- Hf3Pd4Ge2Si2 [C2/m]: vdW-DF-C09 electronic DOS in a window of about ±0.4 eV centered on the Fermi energy 0.330 states/eV per atom
- CsYbS2 [#194], arsenic substitutional on sulfur, 1 out of 16: TM electronic DOS in a window of about ±0.4 eV centered on the Fermi energy 0.208 states/eV per atom
- Fe6In2B [#189]: DFT-PBEsol electronic DOS in a window of about ±0.4 eV centered on the Fermi energy 0.773 states/eV per atom, DOS spin polarization near E_F -50.71 %, largest atomic spin magnetic moment 2.413 Bohr magnetons, E_MCA (positive: easy axis, negative: easy plane) -0.034 meV atom⁻¹, K_u -0.426 MJ/m³, μ_orb of the most magnetic element 0.073 Bohr magnetons
- Ba2Sr2Cu [#123], neutral copper vacancy defect, supercell of 30 atoms: r2SCAN+rVV10 electronic DOS in a window of about ±0.4 eV centered on the Fermi energy 1.111 states/eV per atom
- ScAu2AgGa2 [#164], zirconium substitutional on scandium, 1 out of 6: r2SCAN+SOC electronic DOS in a window of about ±0.4 eV centered on the Fermi energy 0.426 states/eV per atom
- Fe4Co3Ni3 [Pm]: MS-PBEl electronic DOS in a window of about ±0.4 eV centered on the Fermi energy 0.846 states/eV per atom, DOS spin polarization near E_F -62.38 %, largest atomic spin magnetic moment 2.795 Bohr magnetons
- BaPt4Si4 [#87], lanthanum substitutional on barium, 1 out of 4: r2SCAN+SOC electronic DOS in a window of about ±0.4 eV centered on the Fermi energy 0.299 states/eV per atom
- tetragonal YC2 [I4/mmm], Hf substituting for Y, 1 in 8: DFT (LDA) electronic DOS in a window of about ±0.4 eV centered on the Fermi energy 0.269 states/eV per atom
- IrPtGe [#216], neutral germanium on the platinum site, supercell of 24 atoms: vdW-DF3-opt1 electronic DOS in a window of about ±0.4 eV centered on the Fermi energy 0.300 states/eV per atom
- Mg5CdGa2 [#38]: DFT (LDA) electronic DOS in a window of about ±0.4 eV centered on the Fermi energy 0.331 states/eV per atom
- Au12In3Bi [Amm2], neutral In interstitial, 32-atom cell: DFT-PBEsol electronic DOS in a window of about ±0.4 eV centered on the Fermi energy 0.277 states/eV per atom
- Cr4VTe8 [#164], bromine substitutional on tellurium (4-fold site), 1 out of 16: DFT-HSE06 electronic DOS in a window of about ±0.4 eV centered on the Fermi energy 0.228 states/eV per atom, DOS spin polarization near E_F 52.23 %, net magnetic moment of the simulation cell (spin only) 27.84 Bohr magnetons, largest atomic spin magnetic moment 3.522 Bohr magnetons
- La2Al2Ge [#63], neutral native germanium interstitial, supercell of 30 atoms: SOGGA electronic DOS in a window of about ±0.4 eV centered on the Fermi energy 0.614 states/eV per atom
- Ca2BiAs [#123], tin substitutional on bismuth, 1 out of 8: optB88-vdW electronic DOS in a window of about ±0.4 eV centered on the Fermi energy 0.448 states/eV per atom
- Hf6O [#148], vanadium substitutional on hafnium, 1 out of 24: DFT-HSE06 electronic DOS in a window of about ±0.4 eV centered on the Fermi energy 0.411 states/eV per atom
- hcp Au [#194], copper at a substitutional site, 1 out of 36: WC (remark: doubtful) electronic DOS in a window of about ±0.4 eV centered on the Fermi energy 0.316 states/eV per atom
- SrIr2B2 [#70]: DFT-HSE06 electronic DOS in a window of about ±0.4 eV centered on the Fermi energy 0.122 states/eV per atom
- AuSn3Sb2 [I4/mmm], neutral Sb vacancy, 30-atom cell: BEEF-vdW electronic DOS in a window of about ±0.4 eV centered on the Fermi energy 0.464 states/eV per atom
- Fe3O4 [#38]: SOGGA electronic DOS in a window of about ±0.4 eV centered on the Fermi energy 0.620 states/eV per atom, largest atomic spin magnetic moment 3.602 Bohr magnetons; vs lab value: Fe3O4 (Fd-3m): ordered moment = 3.7 μB (powder, for Fe, 298 K, B (octahedral) site, room temperature uncertain)
- η2-AlCu: DFT-HSE06 electronic DOS in a window of about ±0.4 eV centered on the Fermi energy 0.177 states/eV per atom
- Ba3Sc2BiO9 [#164]: WC electronic DOS in a window of about ±0.4 eV centered on the Fermi energy 0.594 states/eV per atom
- V3InC2 [#194], neutral indium vacancy defect, supercell of 48 atoms: DFT-r2SCAN electronic DOS in a window of about ±0.4 eV centered on the Fermi energy 0.614 states/eV per atom
- Au5Sn [#155], rhodium substitutional on tin, 25% Rh doping: DFT-HSE06 electronic DOS in a window of about ±0.4 eV centered on the Fermi energy 0.303 states/eV per atom
- TaPd [#129], gold substitutional on palladium, 1 out of 16: r2SCAN+rVV10 electronic DOS in a window of about ±0.4 eV centered on the Fermi energy 0.581 states/eV per atom